Simulation summary

InB<sub>3</sub>N<sub>2</sub>P<sub>2</sub> in P-6m2 was studied in LDA, where its electronic density of states near the Fermi level (within about 0.2 eV) equals 0.064 states/eV per atom.
Within PBE, NiRu in R-3m is found to have an electronic density of states near the Fermi level (within about 0.2 eV) of 1.287 states/eV per atom and a Fermi-surface average of v<sub>F</sub> of 3.771 10⁵ m/s.
Al<sub>3</sub>N<sub>2</sub>As in P3m1 was studied in PBE, where its electronic density of states near the Fermi level (within about 0.2 eV) equals 0.178 states/eV per atom, its shear modulus (VRH average) equals 47.18 GPa, its polycrystalline Young's modulus (Hill) equals 124.4 GPa, its elastic stiffness coefficient c<sub>11</sub> equals 174.2 GPa, its elastic stiffness coefficient c<sub>12</sub> equals 49.92 GPa and its elastic stiffness coefficient c<sub>13</sub> equals 90.87 GPa.
AgCuSnBi in P3m1 was studied in WC, where its electronic density of states near the Fermi level (within about 0.2 eV) equals 0.404 states/eV per atom and its Fermi-surface average of v<sub>F</sub> equals 8.155 10⁵ m/s.
Within PBEsol, TiN (titanium(III) nitride) (+3% biaxial strain in the (110) plane) is found to have an electronic density of states near the Fermi level (within about 0.2 eV) of 0.428 states/eV per atom, a Fermi-surface average of v<sub>F</sub> of 6.880 10⁵ m/s, a strain energy per atom of 30.14 meV atom⁻¹ and an average in-plane normal stress (+ tensile, − compressive) of 16.57 GPa.
TiTaSi<sub>4</sub> in F222 (at 16 GPa) was studied in WC, where its electronic density of states near the Fermi level (within about 0.2 eV) equals 0.240 states/eV per atom.
Within revPBE, CuAl2SiO6 in P-6m2 (at 3 GPa) is found to have an electronic density of states near the Fermi level (within about 0.2 eV) of 0.195 states/eV per atom.
Cu<sub>3</sub>Zn<sub>2</sub> in R-3m (on the lattice of Ag3Zn2) was studied in PBEsol (remark: doubtful), where its electronic density of states near the Fermi level (within about 0.2 eV) equals 0.352 states/eV per atom.
AlB2-type scandium diboride in P6/mmm was studied in WC, where its electronic density of states near the Fermi level (within about 0.2 eV) equals 0.308 states/eV per atom and its Fermi-surface average of v<sub>F</sub> equals 6.018 10⁵ m/s.
Within r2SCAN, AlZr in P-6m2 is found to have an electronic density of states near the Fermi level (within about 0.2 eV) of 1.095 states/eV per atom.
Within LDA, ZrVN2 in P-3m1 (-4.5% biaxial strain in the (0001) plane) is found to have an electronic density of states near the Fermi level (within about 0.2 eV) of 0.543 states/eV per atom and a Fermi-surface average of v<sub>F</sub> of 3.841 10⁵ m/s.
Within PBE, ordered W<sub>0.5</sub>Mo<sub>0.5</sub> in Cmme is found to have an electronic density of states near the Fermi level (within about 0.2 eV) of 0.548 states/eV per atom and a Fermi-surface average of v<sub>F</sub> of 7.399 10⁵ m/s.
Within r2SCAN, TaMo in R-3m (+4.5% biaxial strain in the (0001) plane) is found to have an electronic density of states near the Fermi level (within about 0.2 eV) of 0.848 states/eV per atom, a strain energy per atom of 68.60 meV atom⁻¹ and an average in-plane normal stress (+ tensile, − compressive) of 14.91 GPa.
Within PBEsol, TiRh in P-6m2 is found to have an electronic density of states near the Fermi level (within about 0.2 eV) of 1.452 states/eV per atom and a Fermi-surface average of v<sub>F</sub> of 2.666 10⁵ m/s.
TiNbAlC in P-6m2 (+0.5% biaxial strain in the (0001) plane) was studied in PW91, where its electronic density of states near the Fermi level (within about 0.2 eV) equals 0.355 states/eV per atom.
Within revPBE, δ′-niobium(III) nitride (-3% biaxial strain in the (10-10) plane, other dimensions held) is found to have an electronic density of states near the Fermi level (within about 0.2 eV) of 0.189 states/eV per atom and a Fermi-surface average of v<sub>F</sub> of 5.349 10⁵ m/s.
Ni<sub>4</sub>AuCuSn<sub>2</sub> in R-3m was studied in PW91, where its electronic density of states near the Fermi level (within about 0.2 eV) equals 0.500 states/eV per atom.
TaNbC2 in P-6m2 was studied in PBE, where its electronic density of states near the Fermi level (within about 0.2 eV) equals 0.433 states/eV per atom and its Fermi-surface average of v<sub>F</sub> equals 6.096 10⁵ m/s.
In4P3As in R-3m (-2.4% biaxial strain in the (10-10) plane) was studied in r2SCAN, where its electronic density of states near the Fermi level (within about 0.2 eV) equals 0.438 states/eV per atom.
Within PBEsol, VWN2 in Imm2 is found to have an electronic density of states near the Fermi level (within about 0.2 eV) of 0.495 states/eV per atom and a Fermi-surface average of v<sub>F</sub> of 4.105 10⁵ m/s.
TiHfCN in P4/mmm was studied in LAK, where its electronic density of states near the Fermi level (within about 0.2 eV) equals 0.288 states/eV per atom and its Fermi-surface average of v<sub>F</sub> equals 6.889 10⁵ m/s.
Within vdW-DF-C09, SrIrO<sub>3</sub> in Pm-3m (on the lattice of SrCoO3) is found to have an electronic density of states near the Fermi level (within about 0.2 eV) of 0.597 states/eV per atom.
Within GFN1-xTB (tight binding), a nanosheet of NbMoS<sub>3</sub>Se (+1% biaxial strain in its plane) is found to have an electronic density of states near the Fermi level (within about 0.2 eV) of 0.897 states/eV per atom, a strain energy per atom of 2.157 meV atom⁻¹ and a mean in-plane 2D stress (positive = tensile) of 0.788 N/m.
Mn<sub>3</sub>GaN (manganese gallium nitride) in Pm-3m was studied in PBE, where its electronic density of states near the Fermi level (within about 0.2 eV) equals 0.702 states/eV per atom, its spin polarization P close to the Fermi level equals -29.71 % and its largest on-site spin moment equals 0.889 Bohr magnetons. Measurements on Mn3GaN (Pm-3m) find an ordered moment of 2.34 μB (cubic, for Mn, 4.2 K).
Ag<sub>4</sub>SrCS in P-6m2 (on the lattice of Na4SrCS) was studied in PBE+D3(BJ), where its electronic density of states near the Fermi level (within about 0.2 eV) equals 0.324 states/eV per atom.
Within PBEsol, RuNiGeSi in P2<sub>1</sub>/m (+3% biaxial strain in the (010) plane) is found to have an electronic density of states near the Fermi level (within about 0.2 eV) of 0.426 states/eV per atom, a strain energy per atom of 24.63 meV atom⁻¹ and an average in-plane normal stress (+ tensile, − compressive) of 9.359 GPa.
Within PBEsol, a nanosheet of ordered Hf<sub>0.5</sub>Zr<sub>0.5</sub>SeTe (-1.5% biaxial strain in its plane) is found to have an electronic density of states near the Fermi level (within about 0.2 eV) of 0.263 states/eV per atom, a strain energy per atom of 3.366 meV atom⁻¹ and a mean in-plane 2D stress (positive = tensile) of -0.876 N/m.
Within LAK, Sr2GaAl2Ge in Pmm2 is found to have an electronic density of states near the Fermi level (within about 0.2 eV) of 0.276 states/eV per atom.
Within PBEsol, Al<sub>2</sub>TaRu<sub>3</sub> in P4/mmm is found to have an electronic density of states near the Fermi level (within about 0.2 eV) of 0.369 states/eV per atom.
HfZr3C3N in R3m (+0.8% biaxial strain in the (0001) plane) was studied in PBEsol, where its electronic density of states near the Fermi level (within about 0.2 eV) equals 0.168 states/eV per atom, its strain energy per atom equals 2.501 meV atom⁻¹ and its average in-plane normal stress (+ tensile, − compressive) equals 4.224 GPa.
LaYFe<sub>2</sub>O<sub>6</sub> in P4/mmm was studied in PBEsol, where its electronic density of states near the Fermi level (within about 0.2 eV) equals 0.478 states/eV per atom, its spin polarization P close to the Fermi level equals -59.43 % and its largest on-site spin moment equals 2.418 Bohr magnetons.
Within LDA, CoP in P63/mmc is found to have an electronic density of states near the Fermi level (within about 0.2 eV) of 0.514 states/eV per atom, a Fermi-surface average of v<sub>F</sub> of 5.285 10⁵ m/s and a relative energy vs. the Pnma polymorph of 97.68 meV atom⁻¹.